DFT results

Calculations on CrTa2O8 in #62 with r2SCAN yield a magnetization M of 0.00 Bohr magnetons per atom.